DFT results

Task: estimate the r2SCAN result for cubic NaMgNdHg [F-43m] (+2% strain along [001], no Poisson relaxation) (remark: not the ground state).
Answer: total magnetic moment per atom 1.14 μB per atom

Task: estimate the HSE06@PBE result for rhombohedral ordered AlAs0.5Sb0.5 [R3m] (biaxially strained by +1% in the (0001) plane).
Answer: calculated smallest valence-to-conduction band gap at the same k-point 1.010 eV